We ran HSE06 hybrid DFT on the H-O pair (Hᵢ–Oᵢ) in ferroelectric orthorhombic hafnium oxide (charge 0, spin 1/2, about C1 symmetry, nucleus: Hf with 7 O at 2.09 to 2.21 Å, 3.6 Å from the atom with the most spin) (remark: this charge is never the stable one; the electron may be partly the host's own; the isotropic part lacks core polarization) and found that its A_iso(¹⁷⁷Hf) is -11.1 MHz and its axial hyperfine constant b of hafnium-177 with A∥ = a + 2b is 0.77 MHz.